Computed values

Q: What does r2SCAN+rVV10 give for SiF4/β-Si3N4(0001) (clean surface) (molecular adsorption, coverage 0.67 nm⁻²) (remark: partly dissociated, with a bond stretched by over 18%; the surface is metastable, as it has a lower form; at best metastable, as a reacted form is lower in r2SCAN+rVV10)?
A: The net atoms-in-molecules (Bader) charge on the adsorbate is -0.14 e and the change in vacuum level on adsorption is 0.00 eV.

Task: estimate the r2SCAN result for an O atom (bonded to 3 Ga; 3.35 Å from the defect) at interstitial H (charge -1; as H on metal; nearest metals Ga at 1.6 Å, Ga at 1.8 Å, Zn at 2.8 Å, Ga at 3.1 Å and In at 3.2 Å) in amorphous phase of In-Ga-Zn-O with 1:4:1 cation stoichiometry (remark: such values missed their lab check; a learned potential made the glass; usually not the lowest form at this charge).
Answer: electric quadrupole coupling constant C_Q of the O-17 nucleus 4.65 MHz and asymmetry parameter η of the electric field gradient tensor 0.30

Task: estimate the HSE06 on r2SCAN+rVV10 geometries result for AlN, layered hexagonal, buckling suppressed by constraint, cation-site dopants Mg (16.7%) and Si (16.7%) (εxx = εyy = -3% referred to the wurtzite phase's (0001) plane, one SQS realization, Al32Mg8Si8N48) (remark: this method missed its lab check).
Answer: theoretical Eg (counting any defect levels) 4.02 eV

Task: estimate the HSE06 on r2SCAN geometries result for an O atom (bonded to 3 Ga; 2.55 Å from the defect) at an O vacancy (charge +2; the missing O was bonded to 3 Ga; nearest metals Ga at 2.4 Å, Ga at 2.5 Å, Ga at 2.7 Å, Ga at 3.1 Å and Ga at 3.7 Å) in non-crystalline Ga2O3 (remark: such values missed their lab check; a learned potential made the glass; includes a lasting rearrangement of the glass).
Answer: electric quadrupole coupling constant C_Q of the O-17 nucleus 6.83 MHz

Task: estimate the HSE06-D3(BJ)//r2SCAN+rVV10 result for the reaction Ge-O-H* + ZnEt2 → Ge-O-ZnEt* + C2H6 (next cycle's ligand exchange; following O-H* + GeCl4 → O-GeCl3* + HCl and then O-GeCl3* + H2O → O-GeCl2(OH)* + HCl and then O-GeCl2(OH)* + H2O → O-GeCl(OH)2* + HCl and then O-GeCl(OH)2* + H2O → O-Ge(OH)3* + HCl; the grafted Ge is bonded to one O of the surface) on (101) face of α-cristobalite (SiO2) bearing 4.9 single silanols (≡Si–OH) per square nanometre (calculated in a cell of 1.63 square nanometers) (remark: not checked against measurements; other bonds change too).
Answer: reaction energy with reactants and products at infinite separation -1.48 eV, reaction energy ΔE from non-interacting reactants to adsorbed products, desorption not included -1.80 eV and E_des of the gas-phase product 0.32 eV

Task: estimate the r2SCAN on HSE06 geometries result for a Pt_{i} center in wurtzite gallium(III) nitride (charge +3, spin 1/2, about C1 symmetry, nucleus: Ga with 4 N at 1.82 to 2.08 Å and 1 Pt at 2.40 Å, 2.4 Å from the atom with the most spin) (remark: this charge is never the stable one; the isotropic part lacks core polarization; in a test radical the isotropic part was over 25% off the all-electron value).
Answer: ⁶⁹Ga isotropic hyperfine coupling -24.8 MHz and axial hyperfine coupling constant b of ⁶⁹Ga (with A∥ = a + 2b) 1.08 MHz

Task: estimate the rev-vdW-DF2 result for the band of the antisymmetric deformation of GeH3 bonded to Si (4 modes per cell) at the reacting site after the step Ge2H6(g) → GeH3* + GeH3* (at two neighbouring top atoms (bare Si and bare Si)) on Si(111) slab with H atoms on the remaining surface sites (cell covering 1.2 square nanometres) (remark: not checked against measurements; the product may have lower forms).
Answer: integrated IR absorption intensity per cell, polarised along the surface normal 0.2 km/mol

Task: estimate the binary-encounter-Bethe (BEB) theory on G0W0 levels//ωB97X-D3(BJ) result for gaseous Te(SMe)2 (name: bis(methanethiolato)tellurium) (remark: not checked against measurements).
Answer: incident electron energy at maximum ionization cross section 60 eV